DFT results

1. amorphous gallium zinc oxide with an atomic Ga:Zn ratio of 1:1, O vacancy (charge +1; the missing O was bonded to 2 Ga and 1 Zn; nearest metals Ga at 1.7 Å, Ga at 1.9 Å, Zn at 2.6 Å, Zn at 2.8 Å and Ga at 3.3 Å): LAK on r²SCAN geometries (remark: not checked against measurements; a learned potential made the glass; it may ionize in a larger cell; this form is never the stable one in HSE06) standard deviation σ of the entire In, Ga and H hyperfine pattern in ESR 58.8 mT, standard deviation σ of the entire In, Ga and H hyperfine pattern in ESR after removing the nucleus with the largest contribution 9.4 mT, spin PR (fraction of the ~160-atom supercell) 0.049
2. low-density a-InGaZnO4 model with ρ = 5.24 g·cm⁻³, O vacancy holding one H (charge 0; as H on metal; the missing O was bonded to 2 Ga and 1 Zn; nearest metals Ga at 1.8 Å, Ga at 2.0 Å, Zn at 2.3 Å, In at 3.4 Å and In at 3.9 Å): LAK on r²SCAN geometries (remark: not checked against measurements; a learned potential made the glass; it may ionize in a larger cell; this form is never the stable one in HSE06) standard deviation σ of the entire In, Ga and H hyperfine pattern in ESR 173.4 mT, standard deviation σ of the entire In, Ga and H hyperfine pattern in ESR after removing the nucleus with the largest contribution 18.4 mT, spin PR (fraction of the ~170-atom supercell) 0.024
3. amorphous 1:1:2 indium-gallium-zinc oxide, interstitial H (charge 0; as H on metal; nearest metals Zn at 1.6 Å, Zn at 2.1 Å, Zn at 2.8 Å, Zn at 3.2 Å and In at 3.3 Å): r²SCAN (remark: not checked against measurements; a learned potential made the glass; the structure isn't a minimum in HSE06; this form is never the stable one in HSE06) standard deviation σ of the entire In, Ga and H hyperfine pattern in ESR 13.8 mT, standard deviation σ of the entire In, Ga and H hyperfine pattern in ESR after removing the nucleus with the largest contribution 5.0 mT, spin PR (fraction of the ~160-atom supercell) 0.047
4. amorphous indium gallium oxide with an atomic In:Ga ratio of 1:2, O vacancy (charge +1; the missing O was bonded to 4 In; nearest metals In at 2.2 Å, In at 2.3 Å, In at 2.3 Å, Ga at 3.3 Å and Ga at 3.6 Å): r²SCAN (remark: not checked against measurements; a learned potential made the glass; it may ionize in a larger cell; this form is never the stable one in HSE06) standard deviation σ of the entire In, Ga and H hyperfine pattern in ESR 293.0 mT, standard deviation σ of the entire In, Ga and H hyperfine pattern in ESR after removing the nucleus with the largest contribution 136.0 mT, spin PR (fraction of the ~180-atom supercell) 0.071
5. amorphous Ga2O3, O vacancy (charge +1; the missing O was bonded to 3 Ga; nearest metals Ga at 1.5 Å, Ga at 1.8 Å, Ga at 2.3 Å, Ga at 3.2 Å and Ga at 3.3 Å): r²SCAN (remark: not checked against measurements; a learned potential made the glass; this form is never the stable one in HSE06) standard deviation σ of the entire In, Ga and H hyperfine pattern in ESR 55.1 mT, standard deviation σ of the entire In, Ga and H hyperfine pattern in ESR after removing the nucleus with the largest contribution 30.5 mT, spin PR (fraction of the ~180-atom supercell) 0.040
6. amorphous 1:4:1 indium-gallium-zinc oxide, O vacancy (charge +1; the missing O was bonded to 1 In and 2 Ga; nearest metals In at 1.4 Å, Ga at 1.8 Å, Ga at 3.2 Å, Ga at 3.3 Å and Ga at 3.4 Å): HSE06 on r²SCAN geometries (remark: not checked against measurements; a learned potential made the glass; this form is never the stable one in HSE06) standard deviation σ of the entire In, Ga and H hyperfine pattern in ESR 212.8 mT, standard deviation σ of the entire In, Ga and H hyperfine pattern in ESR after removing the nucleus with the largest contribution 43.4 mT, spin PR (fraction of the ~170-atom supercell) 0.043
7. amorphous 2:1:2 indium-gallium-zinc oxide, O vacancy (charge +1; the missing O was bonded to 2 In, 1 Ga and 1 Zn; nearest metals Ga at 1.8 Å, Zn at 1.9 Å, In at 2.7 Å, In at 2.7 Å and Zn at 3.3 Å): r²SCAN (remark: not checked against measurements; a learned potential made the glass; this form is never the stable one in HSE06) standard deviation σ of the entire In, Ga and H hyperfine pattern in ESR 38.9 mT, standard deviation σ of the entire In, Ga and H hyperfine pattern in ESR after removing the nucleus with the largest contribution 10.8 mT, spin PR (fraction of the ~160-atom supercell) 0.057
8. amorphous gallium zinc oxide with an atomic Ga:Zn ratio of 1:5, O vacancy holding one H (charge 0; as H on metal; the missing O was bonded to 2 Ga and 1 Zn; nearest metals Ga at 1.9 Å, Ga at 2.0 Å, Ga at 2.5 Å, Zn at 2.5 Å and Zn at 3.1 Å): r²SCAN (remark: not checked against measurements; a learned potential made the glass; this form is never the stable one in HSE06) standard deviation σ of the entire In, Ga and H hyperfine pattern in ESR 69.9 mT, standard deviation σ of the entire In, Ga and H hyperfine pattern in ESR after removing the nucleus with the largest contribution 2.0 mT, spin PR (fraction of the ~150-atom supercell) 0.046
9. amorphous In-Ga oxide (In:Ga = 2:1), O vacancy (charge +1; the missing O was bonded to 4 In; nearest metals In at 1.9 Å, In at 2.1 Å, In at 2.3 Å, In at 2.5 Å and Ga at 3.4 Å): HSE06 on r²SCAN geometries (remark: not checked against measurements; a learned potential made the glass; it may ionize in a larger cell; this form is never the stable one in HSE06) standard deviation σ of the entire In, Ga and H hyperfine pattern in ESR 194.6 mT, standard deviation σ of the entire In, Ga and H hyperfine pattern in ESR after removing the nucleus with the largest contribution 113.3 mT, spin PR (fraction of the ~180-atom supercell) 0.083
10. amorphous 1:3:6 indium-gallium-zinc oxide, O vacancy holding one H (charge 0; as H on metal; the missing O was bonded to 1 In, 2 Ga and 1 Zn; nearest metals Ga at 1.7 Å, Ga at 1.9 Å, Zn at 1.9 Å, In at 2.6 Å and Ga at 3.2 Å): r²SCAN (remark: not checked against measurements; a learned potential made the glass; this form is never the stable one in HSE06) standard deviation σ of the entire In, Ga and H hyperfine pattern in ESR 68.4 mT, standard deviation σ of the entire In, Ga and H hyperfine pattern in ESR after removing the nucleus with the largest contribution 43.0 mT, spin PR (fraction of the ~150-atom supercell) 0.057
11. amorphous In-Ga-Zn oxide (In:Ga:Zn = 5:1:6), interstitial H (charge 0; as H on metal; nearest metals Zn at 1.7 Å, In at 2.5 Å, Zn at 3.1 Å, In at 3.1 Å and In at 3.3 Å): LAK on r²SCAN geometries (remark: not checked against measurements; a learned potential made the glass; the structure isn't a minimum in HSE06; this form is never the stable one in HSE06) standard deviation σ of the entire In, Ga and H hyperfine pattern in ESR 19.6 mT, standard deviation σ of the entire In, Ga and H hyperfine pattern in ESR after removing the nucleus with the largest contribution 13.5 mT, spin PR (fraction of the ~160-atom supercell) 0.031
12. amorphous indium gallium oxide with an atomic In:Ga ratio of 1:1, O vacancy holding one H (charge 0; as H on metal; the missing O was bonded to 3 In and 1 Ga; nearest metals In at 1.6 Å, Ga at 2.2 Å, In at 2.3 Å, In at 3.3 Å and Ga at 3.6 Å): HSE06 on r²SCAN geometries (remark: not checked against measurements; a learned potential made the glass; this form is never the stable one in HSE06) standard deviation σ of the entire In, Ga and H hyperfine pattern in ESR 358.3 mT, standard deviation σ of the entire In, Ga and H hyperfine pattern in ESR after removing the nucleus with the largest contribution 79.9 mT, spin PR (fraction of the ~180-atom supercell) 0.035
13. amorphous In-Ga-Zn oxide (In:Ga:Zn = 1:1:4), O vacancy (charge +1; the missing O was bonded to 3 Zn; nearest metals Zn at 1.9 Å, Zn at 1.9 Å, Zn at 2.5 Å, Zn at 3.0 Å and Zn at 3.0 Å): LAK on r²SCAN geometries (remark: not checked against measurements; a learned potential made the glass; it may ionize in a larger cell; this form is never the stable one in HSE06) standard deviation σ of the entire In, Ga and H hyperfine pattern in ESR 24.9 mT, standard deviation σ of the entire In, Ga and H hyperfine pattern in ESR after removing the nucleus with the largest contribution 14.2 mT, spin PR (fraction of the ~160-atom supercell) 0.081